Crystal, Symmetry, System, Method, Remark, Result
CoAl, Pm-3m, "free-standing 1.27 nm diameter [100] nanowire, 32 atoms per repeat, as Al16Co16", RPBE on rescaled PBEsol geometries, -, Fermi-level DOS per atom 0.625 states/(eV atom)
binding of C6H4N3⁻ to [Au(H2O)2]⁺ in water to form [Au(C6H4N3)(H2O)] and H2O, -, "ligand, in any protonation state: benzotriazole", r2SCAN-D4/SMD//B3LYP-D4 with 12 explicit outer waters, the same calculation in ωB97M-V/SMD missed its lab check; the method's mean absolute error on like measurements is 1.9 log units, log K for binding at 25 °C 13.7
isolated neutral F–Kr diatomic system, -, "lowest electronic state found, relative to the separate atoms", scalar-relativistic MP2, not checked against measurements, interaction energy at a separation of 1 Å 48.88 eV; interaction energy at a separation of 1.1 Å 30.00 eV; interaction energy at a separation of 1.2 Å 18.91 eV; interaction energy at a separation of 1.3 Å 12.19 eV; interaction energy at a separation of 1.4 Å 7.930 eV; interaction energy at a separation of 1.5 Å 5.115 eV
amorphous In-Ga oxide (In:Ga = 3:1), -, "In atom (bonded to 5 O; to 6 O without the defect; 2.97 Å from the defect) at an O vacancy holding two H (charge +2; as one H on metal and a hydroxyl; the missing O was bonded to 3 In; nearest metals In at 1.8 Å, In at 2.2 Å, In at 2.3 Å, In at 3.7 Å and In at 3.7 Å)", r2SCAN, "not checked against measurements; a learned potential made the glass; without the cell's charged background, about 0.2 eV higher per unit of positive charge; with the core hole its sign may differ", "In 1s binding energy shift in the initial-state approximation, relative to the In mean in the pristine film 0.18 eV; initial-state indium 1s core-electron binding energy minus that of the same atom without the defect 0.07 eV"
"In-Ga-Zn oxide (amorphous, 1:3:2 metal atomic ratio)", -, "H atom (of a hydroxyl; nearest O at 0.985 and 2.14 Å; its O has Ga at 2.01 Å (which has 5 O), Zn at 2.14 Å (4 O), In at 2.33 Å (6 O)) at interstitial H (charge +1; as a hydroxyl; nearest metals Ga at 2.5 Å, Zn at 2.7 Å, In at 2.8 Å, Ga at 3.4 Å and Ga at 3.4 Å)", r2SCAN, "such values missed their lab check, which had only other elements; a learned potential made the glass", C_Q (e²qQ/h) of ²H 0.242 MHz; quadrupolar asymmetry 0.02
TiCl4/a-HfO2 (6.7 F nm⁻²), -, "coverage 0.84 per nm², intact", RPBE-D3//r2SCAN+rVV10, "not checked against measurements; one small patch, and a learned potential made the glass; the surface is metastable, as it has a lower form; a bond of the surface opens", adsorbate binding energy E_b (more negative = stronger binding) -0.66 eV
Au, Fm-3m, "W migration by the vacancy mechanism, path: the lowest for long-range travel, on Au's site, paired with a vacancy of Au", RPBE, -, migration energy 1.49 eV
reaction Ti(HBr)N* → TiN* + HBr* on N/Ti-terminated TiN(100), -, -, harmonic transition-state theory on rev-vdW-DF2, "this method missed its lab check on barriers; freeing the products takes more than this barrier; only an estimate, as no saddle converged; a reactant or product has no intact minimum", "log10(k_1/s⁻¹), forward step, T = 200 °C 10.0; log10(k_1/s⁻¹), forward step, T = 300 °C 10.4; log10(k_1/s⁻¹), forward step, T = 400 °C 10.7"
gas-phase reaction AlF3(NH3) → AlF3 + NH3, -, -, a collision-limit estimate on ωB97M(2)//PBE0-D3(BJ), not checked against measurements, log10 of an upper bound on the high-pressure rate constant in s⁻¹ at 200 °C -1.0; log10 of an upper bound on the high-pressure rate constant in s⁻¹ at 300 °C 2.2; log10 of an upper bound on the high-pressure rate constant in s⁻¹ at 400 °C 4.3
bare a-InGaZnO4, -, "N atom (bonded to 2 H and N, and to Zn of the surface; donating an H bond to O; one of 2 alike) of intact adsorbed N2H4, coverage 0.86 per nm²", PBEsol ΔSCF on r2SCAN+rVV10 geometries, "its lab check passed, but had no case like this; one small patch, and a learned potential made the glass", N 1s XPS peak position on a binding-energy scale zeroed at the adsorbate-free surface's vacuum level and calibrated with one measured line 407.49 eV
"Si(100)-(2×1), with one Cl on each dimer atom", -, "GeH4 adsorbed, 1.18 nm² cell", transition-state theory on optB88-vdW//r2SCAN+rVV10, not checked against measurements, "E_a(molecular desorption, 250 °C) in the Arrhenius rate law 0.08 eV; log10 k_des (k_des in s⁻¹) for desorption of the intact molecule at 150 °C 12.2; log10 k_des (k_des in s⁻¹) for desorption of the intact molecule at 250 °C 12.4; log10 k_des (k_des in s⁻¹) for desorption of the intact molecule at 350 °C 12.6; log10 k_des (k_des in s⁻¹) for desorption of the intact molecule at 450 °C 12.6"
reaction AlH(N(CH3)3)* → Al(N(CH3)3)* + H* on Al-terminated γ-TiAl(110), -, -, harmonic transition-state theory on rev-vdW-DF2, this method missed its lab check on barriers, "log10(k_1/s⁻¹), forward step, T = 200 °C 11.7; log10(k_1/s⁻¹), forward step, T = 300 °C 12.0; log10(k_1/s⁻¹), forward step, T = 400 °C 12.2; log₁₀(k_−1/s⁻¹), reverse step, per site with θ = 1 for each reacting adsorbate, T = 300 °C 8.6"
isolated neutral Cl–Nb diatomic system, -, "lowest electronic state found, classical scattering by the repulsive part of the potential, by centre-of-mass energy", scalar-relativistic ωB97M-V, not checked against measurements, diffusion cross-section Q⁽¹⁾ at E = 100 eV 3.99 Å²; diffusion cross-section Q⁽¹⁾ at E = 300 eV 2.43 Å²; diffusion cross-section Q⁽¹⁾ at E = 1000 eV 1.21 Å²; diffusion cross-section Q⁽¹⁾ at E = 3000 eV 0.580 Å²
hexagonal zinc oxide, #186, "Cu_i at the (10-10) IDB*, charge +1", r2SCAN, not checked against measurements, "segregation energy for the most stable site in the planar fault, with negative values meaning binding -0.867 eV"
gaseous SiMe2(NiPr2), -, name: (diisopropylamido)dimethylsilicon, r2SCAN-D4//ωB97X-D3(BJ), not checked against measurements, vertical ionization energy 6.17 eV; adiabatic IE 5.29 eV; vertical electron affinity 0.01 eV; electron affinity (adiabatic) 0.78 eV; vertical detachment energy of the anion 1.41 eV
2H-aluminum nitride, -, "B substituting for N, charge +4, B relaxed off the site, like an interstitial beside a vacancy, no free-carrier scattering, 1e20 defects/cm³, averaged over directions", HSE06 (partly with r2SCAN force constants) + T-matrix and Boltzmann transport, the same calculation in r2SCAN missed its lab check on dopants that give free carriers; the defect's scattering is probably a little low, relative decrease in lattice thermal conductivity κ_L at 300 K 65 %; defect-induced thermal resistivity at 300 K 5.4 m K/kW
tetragonal zirconium trialuminide, #139, "Zr_Al-V_Al pair, D023 structure", r2SCAN, not checked against measurements; may not be converged with the cell's size, activation volume of migration along the c axis 4.3 Å^3; attempt frequency ν* along the c axis (Vineyard) 9.4 THz; magnitude of the imaginary frequency at the saddle point along c 4.6 THz
exchange reaction WF6(g) + AlCl3(g) → WClF5(g) + AlCl2F(g), -, -, ωB97X-D3(BJ), -, "entropy of the singlet transition state for step 2 of 2 relative to the separated reactants at 298 K and 1 bar -173.8 J/(mol K); ZPE contribution to ΔH‡ referenced to infinitely separated reactants (singlet channel, step 2 of 2) 5.4 kJ mol⁻¹"
AlN in the NaCl (B1) structure containing 27.1% scandium on the metal sites, -, "stress-free, one quasi-random Al35Sc13N48 cell", HSE06 on r2SCAN+rVV10 geometries, the same calculation in r2SCAN+rVV10 missed its lab check, total energy difference with respect to the wurtzite phase 146.7 meV per formula unit
model 2 of the SiO2/Si(111) interface, -, "Si dangling bond (backed by three Si, a centre of the Pb family) near the interface, 1.6 Å into the Si from interface 1", HSE06, one site in one model; this method failed its lab check, "vertical transition level relative to the Si valence band maximum, q = +1 → 0 0.30 eV; E_relax after vertical transition (+1 → 0) 0.24 eV; vertical transition level relative to the Si valence band maximum, q = 0 → +1 -0.16 eV; E_relax after vertical transition (0 → +1) 0.23 eV; configuration coordinate displacement ΔQ for the +1/0 transition 2.3 amu^½ Å"
trigonal Al3Pt2, #164, "vacancy on the Al sublattice, the 2d Al site", r2SCAN + dilute-defect thermodynamics, not checked against measurements, "E_f,eff (low T, stoichiometric composition) 2.17 eV"
HNEtMe adsorbed on bare Ru(0001), -, "coverage 0.99 per nm², intact", r2SCAN+rVV10, -, shortest bond from adsorbate N to surface Ru 2.24 Å; largest change in d(C–N) from the free to the adsorbed molecule 0.031 Å; largest change in d(C–H) from the free to the adsorbed molecule 0.012 Å
step in which adsorbed WHF5 and adsorbed H react to give adsorbed WF5 and adsorbed H2 on W(110), -, -, rev-vdW-DF2, this method puts whole depositions too far uphill, ΔE of reaction with adsorbates at infinite separation -0.15 eV
gas-phase oxidative-addition pathway from Ni(CO)3 + SiH2Cl2 to Ni(SiH2Cl)Cl(CO)3, -, -, transition-state theory with Eckart tunneling on ωB97M-V//ωB97X-D3(BJ), this method missed its lab check on rates; may be far slower at low pressure, "log10 rate constant (cm3 molecule-1 s-1, 100 °C, high-P limit) -29.9; log10 rate constant (cm3 molecule-1 s-1, 200 °C, high-P limit) -26.7; log10 rate constant (cm3 molecule-1 s-1, 300 °C, high-P limit) -24.6; log10 rate constant (cm3 molecule-1 s-1, 400 °C, high-P limit) -23.1"
6-atom Cu cluster on α-SiO2(101) (cristobalite) with a surface Cl density of 4.9 nm⁻², -, lowest flat-lying form, r2SCAN+rVV10, the flat form isn't level, smallest Cu-Cu separation within the cluster 2.29 Å; closest contact with a surface Cl atom 2.30 Å; cluster net charge from Bader analysis 0.05 e; net spin magnetisation of the cluster by Hirshfeld partitioning 0.0 μ_B; cluster–substrate binding energy excluding the relaxation of the detached cluster (positive = bound) 1.08 eV
surface decomposition of Al(CH3)2BrCl* to Al(CH3)2Cl* + Br* on the Al termination of Al3Ta(110), -, -, optB88-vdW//rev-vdW-DF2, the same calculation in rev-vdW-DF2 missed its lab check, "forward barrier E_a,fwd, referenced to the adsorbed reactant 0.57 eV"
combined attack of HF(aq) and H3O⁺(aq) that cleaves the Si–N bond in silicon nitride modeled as the cluster Si(NHSiH3)(OH)2-NHSiH3, -, "3 further explicit waters, etchant at 1 mol/L, its parts already together, associative path", ωB97M-V/C-PCM//B3LYP-D4, this method missed its lab check, "ΔG(separated reactants → reactant complex) at 25 °C -0.2 kJ mol⁻¹; ΔG‡(TS1) vs. separated reactants (Si–F formation, 25 °C) 21.4 kJ mol⁻¹; Gibbs free energy of the first intermediate (adduct) relative to the separated reactants at 25 °C -16.8 kJ mol⁻¹; relative Gibbs energy of TS2 (hydrogen transfer, 25 °C, separated reactants as zero) -5.5 kJ mol⁻¹; Gibbs free energy of the second intermediate (adduct) relative to the separated reactants at 25 °C -57.9 kJ mol⁻¹; Gibbs energy ΔG of the post-reactive complex relative to the reactants at infinite separation (25 °C) -80.2 kJ mol⁻¹"
tetragonal (P42/nmc) ZrO2 with Ba on 3.12% of the cation sites and compensating vacancies on 1.56% of the O sites, -, "clamped to the polar phase's (001) plane at 0% biaxial strain, in its own lowest orientation, one quasi-random Zr31BaO63 cell", r2SCAN+rVV10, -, calculated density 6.027 g/cm^3; effective infrared-active mode frequency 193 cm-1
the reaction SiCl3I* → SiCl2I* + Cl* on Si-terminated HfSi(210) (axes b < c < a), -, -, harmonic transition-state theory on r2SCAN+rVV10//rev-vdW-DF2, the same calculation in rev-vdW-DF2 missed its lab check on barriers; an adsorbate has partly split; it probably has a faster way to split; no saddle was found on the path, "log10(k_1/s⁻¹), forward step, T = 200 °C 13.0; log10(k_1/s⁻¹), forward step, T = 300 °C 13.1; log10(k_1/s⁻¹), forward step, T = 400 °C 13.1"
"dissociative (e,2e) reaction of gas-phase YH2(OH) leading to neutral YH(OH) and the H⁺ ion", -, -, PBE0-D3(BJ)//ωB97X-D3(BJ), not checked against measurements, thermochemical onset at 0 K 16.48 eV
β-Si3N4(0001) surface with 6.0 NH2 and 6.0 NH groups per nm², -, "etch step (*N)2(*NH)SiF + H2O(g) → (*N)2SiF(OH)···*NH2 (H2O adding across the Si-N back bond (to *NH)), 1.50 nm² cell", HSE06-D3(BJ)//r2SCAN+rVV10, r2SCAN+rVV10 missed its lab check on barriers, E(TS) − E(adsorbed state) 1.74 eV; apparent activation barrier relative to the separated reactants 1.32 eV; reverse barrier 0.67 eV
MgO in the rock-salt structure, -, "(001) film at -1% biaxial strain, space group I4/mmm, pseudocubic axes a ≤ b", r2SCAN+rVV10, not checked against measurements, a-axis length 4.145 Å; b lattice parameter 4.145 Å; c lattice parameter 4.212 Å; V_f.u. 18.09 Å^3